| Crystal | Symmetry | Functional | E_form [eV atom⁻¹] |
|---|---|---|---|
| rhombohedral ordered HgSb0.5P0.5 | #160 | r2SCAN+rVV10 | 0.09 |
| cubic La7Mg | #225 | DFT (r2SCAN) | -0.03 |
| AgZnAlF6 | P-31c | DFT (r2SCAN) | -2.82 |
| tetragonal K2VBr2Cl4 | #87 | r2SCAN+U+rVV10 | -1.62 |
| triclinic C5H5CoN5O3 | #2 | r2SCAN+rVV10 | -0.28 |
| NpO2(SO4) | P21/c | DFT (r2SCAN) | -2.23 |
| orthorhombic ScFeIn2 | #63 | DFT (r2SCAN) | -0.14 |
| orthorhombic VMnAs | #38 | DFT (r2SCAN) | -0.39 |